Cd₅SSeTe₃ in R3m, uniaxial strain ∥ [0001]: +1.6%, transverse dimensions constant
functional: r2SCAN
remark: without LO-TO splitting
highest optical phonon frequency at Γ: 263 cm⁻¹

HfGeO₄ in Cmmm, under an applied pressure of 20 GPa
functional: HSE06
calculated bandgap energy: 3.75 eV

AuMoZr₂ in Fm-3m
functional: HSE06
remark: without LO-TO splitting
highest optical phonon frequency at Γ: 191 cm⁻¹

Mo₂WTaSi₈ in Pmmm
functional: LDA
near-Fermi-level density of states (DOS, window half-width ≈ 0.4 eV): 0.221 states/eV per atom

Cu₂TaScCa in I-4m2
functional: optB88-vdW
remark: doubtful: it relaxed to a cell whose proportions differ from the given one's by over 8%
E_form: 0.16 eV atom⁻¹

CuMo₇ in P4/mmm
functional: r2SCAN
volume: 15.2 Å³ per atom

Zn₂AgAu in Fm-3m, at the lattice parameters of ScAgZn₂
functional: r2SCAN-L
near-Fermi-level density of states (DOS, window half-width ≈ 0.2 eV): 0.248 states/eV per atom
average electron speed at the Fermi level: 14.04 10⁵ m/s

In₅AlFe₄Mn₂ in I4/mmm
functional: HSE12
remark: doubtful: it relaxed to a cell whose proportions differ from the given one's by over 8%
near-Fermi-level density of states (DOS, window half-width ≈ 0.4 eV): 0.216 states/eV per atom
spin polarization near the Fermi level: 24.05 %
maximum spin magnetic moment on a single atom: 4.483 μB

H4SnNCl3 in R3, at 4.5 GPa
functional: HSE06+D3
lattice constant a: 7.108 Å
unit-cell parameter c: 10.11 Å
density: 2.738 g/cm3
mean distance to the closest neighbouring atom: 1.584 Å
min. Cl–1NN distance: 2.155 Å
longest Cl–neighbour distance in the first coordination sphere: 2.155 Å

NiCoS2 in P-4m2, +0.5% uniaxial strain along [100]
functional: mBEEF
near-Fermi-level density of states (DOS, window half-width ≈ 0.4 eV): 0.664 states/eV per atom
spin polarization near the Fermi level: 7.75 %
maximum spin magnetic moment on a single atom: 1.960 μB

Au₃Ni in P4/mmm
functional: PET-OMat-S (machine-learned potential)
volume: 16.1 Å³ per atom

TbSCl in P4/nmm
functional: PBEsol
E_form: -2.06 eV atom⁻¹

Hf3GeC in Cmcm
functional: HSE06
E_form: -0.87 eV atom⁻¹

Cu6AlGe in P-6m2
functional: SevenNet-0 (machine-learned potential)
remark: without LO-TO splitting
highest optical phonon frequency at Γ: 273 cm⁻¹

GaKH₂ in Cmcm
functional: HSE06
lattice constant a: 5.439 Å
b: 12.01 Å
unit-cell parameter c: 4.535 Å
density: 2.485 g/cm3

Ag₃Pd₂Mg in P6/mmm
functional: r2SCAN
E_form: -0.07 eV atom⁻¹